When a Zn atom (bonded to 5 O; to 3 O without the defect; 2.60 Å from the defect) at interstitial H (charge +1; as a hydroxyl; nearest metals Ga at 2.3 Å, Zn at 2.6 Å, Zn at 2.9 Å, Zn at 3.6 Å and Zn at 3.6 Å) in a-InGaZnO4 (low density, 5.53 g/cc) is calculated with r²SCAN (remark: not checked against measurements; a learned potential made the glass; includes a lasting rearrangement of the glass; without the cell's charged background, about 0.2 eV higher per unit of positive charge; with the core hole its sign may differ), the initial-state Zn 1s binding-energy shift (relative to its element's mean in the defect-free film) is 0.00 eV and the initial-state Zn 1s binding-energy shift (relative to the same atom without the defect) is -0.07 eV.